Q: What does r2SCAN meta-GGA give for Sc2TiNi4Si4 (Immm)?
A: The Fermi-level density of states is 0.57 per eV per atom.

Q: What does r2SCAN meta-GGA give for ScGa2Sn (P4/mmm)?
A: The Fermi-level density of states is 0.47 per eV per atom.

Task: estimate the r2SCAN meta-GGA result for LaNiBN (P4/nmm).
Answer: Fermi-level density of states 0.44 per eV per atom

Q: What does r2SCAN meta-GGA give for Sc2Pt9Au (P4/mmm)?
A: The Fermi-level density of states is 0.87 per eV per atom.

Q: What does r2SCAN meta-GGA give for Ti3Ni4Ge2Si2 (Immm)?
A: The Fermi-level density of states is 0.15 per eV per atom.

Task: estimate the r2SCAN meta-GGA result for VFeSi2 (Immm).
Answer: Fermi-level density of states 0.45 per eV per atom

Task: estimate the r2SCAN meta-GGA result for Mg4PtSn (C2/c).
Answer: Fermi-level density of states 0.33 per eV per atom

Q: What does r2SCAN meta-GGA give for Zr6Fe2Cu (Immm)?
A: The Fermi-level density of states is 0.78 per eV per atom.

Task: estimate the r2SCAN meta-GGA result for V5Mn (Cmmm).
Answer: Fermi-level density of states 1.03 per eV per atom

Q: What does r2SCAN meta-GGA give for BaPdAl (P2_13)?
A: The Fermi-level density of states is 0.64 per eV per atom.

Task: estimate the r2SCAN meta-GGA result for Pd6AuIn5 (Immm).
Answer: Fermi-level density of states 0.34 per eV per atom

Task: estimate the r2SCAN+U result for Sr3CuFe2O9 (P-3m1).
Answer: Fermi-level density of states 0.34 per eV per atom

Task: estimate the r2SCAN+rVV10 result for NiAgSb6 (C2/m).
Answer: Fermi-level density of states 0.48 per eV per atom

Task: estimate the r2SCAN meta-GGA result for In3Ga4Ge2 (P-62m).
Answer: Fermi-level density of states 0.32 per eV per atom

Q: What does r2SCAN meta-GGA give for La3RuSn (P-1)?
A: The Fermi-level density of states is 0.75 per eV per atom.

Task: estimate the r2SCAN+rVV10 result for SrY2Se3 (P-3m1).
Answer: Fermi-level density of states 0.34 per eV per atom

Q: What does r2SCAN+rVV10 give for Y6Bi2As3Te (C2/m)?
A: The Fermi-level density of states is 0.20 per eV per atom.

Q: What does r2SCAN meta-GGA give for Y2Au4ZnSi3 (P-4m2)?
A: The Fermi-level density of states is 0.28 per eV per atom.

Q: What does r2SCAN meta-GGA give for Cu9(PO4)8 (P-1)?
A: The Fermi-level density of states is 0.14 per eV per atom.

Task: estimate the r2SCAN meta-GGA result for Cu15Zn (P4/mmm).
Answer: Fermi-level density of states 0.29 per eV per atom

Task: estimate the r2SCAN meta-GGA result for TiRh2Zn (Fm-3m).
Answer: Fermi-level density of states 0.11 per eV per atom

Task: estimate the r2SCAN meta-GGA result for YPtCu (P-6m2).
Answer: Fermi-level density of states 0.57 per eV per atom

Task: estimate the r2SCAN+rVV10 result for Cs2CeThSe4 (P2/m).
Answer: Fermi-level density of states 0.72 per eV per atom

Task: estimate the r2SCAN meta-GGA result for LaPt5Ga2 (Immm).
Answer: Fermi-level density of states 0.43 per eV per atom